Simulation summary

When (3-aminopropyl)triethoxysilane adsorbed on pristine Ru(0001) (1.01 nm² supercell) is calculated with rev-vdW-DF2//r²SCAN+rVV10 (remark: this method missed its lab check on desorption; crowded by its periodic images), the E$_{ads}$ of the molecule (negative = bound) is -2.12 eV.

When MoO2Cl2 adsorbed on a full inhibitor layer of butylphosphonic acid (bound by BuPO3H2 + OH* → PC4H10O3* + H2O; 3.3 per nm²) on a-HfO$_2$ with an OH site density of 6.7 sites/nm² (1.19 nm² supercell) is calculated with r²SCAN+rVV10 (remark: not checked against measurements; includes a rearrangement of the surface; one patch of a glass that a learned potential made; the reference layer relaxed to a lower form), the E$_{ads}$ of the molecule (negative = bound) is -0.76 eV.

We ran r²SCAN+rVV10 on thiophene adsorbed on pristine W(110) (1.13 nm² supercell) and found that its E$_{ads}$ of the molecule (negative = bound) is -3.07 eV.

We ran optB88-vdW//r²SCAN+rVV10 on (3-aminopropyl)triethoxysilane adsorbed on a-Al$_2$O$_3$ with an OH site density of 7.2 sites/nm² (1.11 nm² supercell) (remark: not checked against measurements; crowded by its periodic images; one patch of a glass that a learned potential made; the slab has a lower form) and found that its E$_{ads}$ of the molecule (negative = bound) is -2.49 eV.

When bis(acetylacetonato)dicarbonylruthenium adsorbed on a full inhibitor layer of acetic acid (bound by AcOH + OH* → C2H3O2* + H2O; 3.4 per nm²), less one molecule per cell, on a-SiO$_2$ with an OH site density of 4.1 sites/nm² (1.45 nm² supercell) is calculated with ωB97M-V//r²SCAN+rVV10 (remark: not checked against measurements; one patch of a glass that a learned potential made; the slab has a lower form), the E$_{ads}$ of the molecule (negative = bound) is -1.07 eV.

When trimethylamine adsorbed on amorphous Si$_3$N$_4$ with 4.3×10¹⁴ cm⁻² NH$_2$ and 4.3×10¹⁴ cm⁻² NH (1.16 nm² supercell) is calculated with rev-vdW-DF2//r²SCAN+rVV10 (remark: not checked against measurements; one patch of a glass that a learned potential made; the slab has a lower form), the E$_{ads}$ of the molecule (negative = bound) is -0.52 eV.

We ran r²SCAN+rVV10 on tetrakis(dimethylamido)molybdenum adsorbed on a full inhibitor layer of acetic acid (bound by AcOH → C2H3O* + O* + ½ H2; 3.9 per nm²), less one molecule per cell, on bare Mo(110) (1.54 nm² cell) (remark: not checked against measurements; the adsorbed precursor is ionized, so this holds only at about one per cell) and found that its E$_{ads}$ of the molecule (negative = bound) is -1.62 eV.

When dicarbonyl(cyclopentadienyl)(ethyl)ruthenium adsorbed on TiN(111) capped by 1 ML O in the next-layer N positions, with one in three O bearing H (0.93 nm² supercell) is calculated with rev-vdW-DF2//r²SCAN+rVV10 (remark: not checked against measurements), the E$_{ads}$ of the molecule (negative = bound) is -0.80 eV.

When butanethiol adsorbed on pristine Cu(111) (0.88 nm² supercell) is calculated with RPBE//r²SCAN+rVV10 (remark: not checked against measurements), the E$_{ads}$ of the molecule (negative = bound) is 0.22 eV.

We ran HSE06-D3(BJ)//r²SCAN+rVV10 on H2O adsorbed on a full inhibitor layer of aniline (bound by aniline + OH* → C6H6N* + H2O; 2.7 per nm²) on a-TiO$_2$ with an OH site density of 4.1 sites/nm² (1.46 nm² supercell) (remark: r2SCAN+rVV10 missed its lab check on layers' densities and losses; one patch of a glass that a learned potential made) and found that its E$_{ads}$ of the molecule (negative = bound) is -0.62 eV.